First-principles data

A neutral Se vacancy defect (site 7 of 7) in ordered In0.5Ga0.5S0.125Se0.875 (P1, no. 1) (simulation box of 32 atoms) was studied in HISS+SOC, where its calculated width of the largest electronic gap close to E_F equals 1.093 eV and its calculated HOMO-LUMO gap equals 1.093 eV. In substituting for Hg (next to 4 Se) in Hg3Zn5SSe7 (Pm) (1 in 6) was studied in DFT-HSE06, where its calculated width of the largest electronic gap close to E_F equals 1.169 eV and its calculated HOMO-LUMO gap equals 0.000 eV. Within r²SCANh, magnesium cadmium zinc telluride (MgCd4ZnTe6) (P3m1, no. 156) is found to have a calculated width of the largest electronic gap close to E_F of 1.867 eV and a calculated HOMO-LUMO gap of 1.867 eV. Within SCAN0, substitutional Sr on the Mg site (3-fold site) in Mg3BN3 (P6_3/mmc, no. 194) (1/24 substitution) is found to have a calculated width of the largest electronic gap close to E_F of 2.120 eV and a calculated HOMO-LUMO gap of 2.120 eV. Within r²SCAN+rVV10, a neutral I vacancy defect (5-fold site) in lithium magnesium iodide (Li2MgI4) (Cmmm, no. 65) (simulation box of 42 atoms) is found to have a calculated width of the largest electronic gap close to E_F of 2.629 eV and a calculated HOMO-LUMO gap of 1.020 eV. Substitutional Ge on the O site (site 3 of 4) in monoclinic Sr2SiO4 (1/16 substitution) was studied in DFT-r2SCAN, where its calculated width of the largest electronic gap close to E_F equals 1.596 eV and its calculated HOMO-LUMO gap equals 1.596 eV. A neutral Al-on-In antisite in InGaAl4Sb6 (Pm) (48-atom cell) was studied in GW (G0W0 from r²SCAN), where its calculated width of the largest electronic gap close to E_F equals 1.434 eV and its calculated HOMO-LUMO gap equals 1.434 eV. Within DFT-HSE06, BaCa2Br6 (P-31m) is found to have a calculated width of the largest electronic gap close to E_F of 5.900 eV and a calculated HOMO-LUMO gap of 5.900 eV. Substitutional Mg on the Ge site in pyrite-type GeN2 (x_Mg = 6.25%) was studied in DFT-PBEsol, where its calculated width of the largest electronic gap close to E_F equals 2.166 eV and its calculated HOMO-LUMO gap equals 0.000 eV. Within DFT-HSE06, Zn substituting for In in Sc2InN3 (Pmmm) (1 in 4) is found to have a calculated width of the largest electronic gap close to E_F of 1.555 eV and a calculated HOMO-LUMO gap of 0.000 eV. Within DFT (LDA), S substituting for O (site 7 of 9) in Y2Sc4O9 (Cm) (5.56% S) is found to have a calculated width of the largest electronic gap close to E_F of 3.055 eV and a calculated HOMO-LUMO gap of 3.055 eV. K2CoSnO4 (I-4) was studied in DFT-HSE06, where its calculated width of the largest electronic gap close to E_F equals 2.386 eV, its calculated HOMO-LUMO gap equals 2.386 eV and its highest spin magnetic moment among all atomic sites equals 2.665 μB. Within DFT-HSE06, W substituting for Cu in Cu2ZnSnS4 (I-42m) (1 in 8) is found to have a calculated width of the largest electronic gap close to E_F of 0.252 eV and a calculated HOMO-LUMO gap of 0.000 eV. A neutral Al-on-Sc antisite in Sc2Ga2AlN5 (C2/m) (30-atom cell) was studied in HISS+SOC, where its calculated width of the largest electronic gap close to E_F equals 3.770 eV and its calculated HOMO-LUMO gap equals 3.770 eV. Within DFT-HSE06, Sc substituting for Sr in Sr3Al3Ge2SbO14 (P321) (1 in 6) is found to have a calculated width of the largest electronic gap close to E_F of 2.934 eV, a calculated HOMO-LUMO gap of 1.385 eV, a net μ_spin per cell of 1 μB and a highest spin magnetic moment among all atomic sites of 0.183 μB. Substitutional Si on the As site in Cu3As2O8 (P-1, no. 2) (1/4 substitution) was studied in DFT-HSE06 (remark: not the ground state; doubtful), where its calculated width of the largest electronic gap close to E_F equals 1.724 eV.